DFT results

formula; symmetry; system; method; remark; surface energy [J/m2]
Zr6NO2; Pnnm; (001) surface, 4.9 Å film; MACE-MPA-0 (machine-learned potential); -; 1.5
LaZnAl; Pnma; (010) surface, 9.3 Å film; r²SCAN+SOC; doubtful: it includes the strain energy of another functional's geometry; 1.2
InAl8; I4/mmm; (100) surface, 13.2 Å film; DFT-r2SCAN; doubtful: it includes the strain energy of another functional's geometry; 0.9
W₄Ni₃(010) slab; Cm; 6.6 Å thick; r²SCAN+rVV10; doubtful: it includes the strain energy of another functional's geometry; 3.2
SrRhPdP₂(100) slab; I4̄m2; 6.2 Å thick; r²SCAN+rVV10; -; 1.1
Sn₂Ge₃SeTe₄(100) slab; Imm2; 8.4 Å thick; SCAN; doubtful: it includes the strain energy of another functional's geometry; 0.3
Sc₃TiIr₄(110) slab; P4/mmm; 8.7 Å thick; r²SCAN+SOC; doubtful: it includes the strain energy of another functional's geometry; 2.0
W₃MoC₄(100) slab; Imm2; 4.3 Å thick; DFT-HSE06; doubtful: it includes the strain energy of another functional's geometry; 4.2
Y₃RhPd₂InSn₂(010) slab; Amm2; 6.6 Å thick; DFT-HSE06; doubtful: it includes the strain energy of another functional's geometry; 1.3
CrFe₃Ir₄(100) slab; I4/mmm; 9.3 Å thick; BEEF-vdW; doubtful: it includes the strain energy of another functional's geometry; 2.6
BiSO(100) slab; I4/mmm; 3.9 Å thick; MACE-MPA-0 (machine-learned potential); -; 0.3
CsHSe(112̄0) slab; R3m; 8.4 Å thick; sX-LDA; doubtful: it includes the strain energy of another functional's geometry; 0.2
BaIn2Ga2; I4/mmm; (100) surface, 7.1 Å film; DFT-PBEsol; -; 0.7
SrMg₃La₂(110) slab; P4/mmm; 8.4 Å thick; DFT-r2SCAN; -; 0.7
Mn2FeNi; I-4m2; (100) surface, 5.2 Å film; SevenNet-l3i5 (machine-learned potential); -; 2.1
FeCoAl₂(110) slab; Fm3̄m; 10.0 Å thick; SevenNet-0 (machine-learned potential); -; 1.9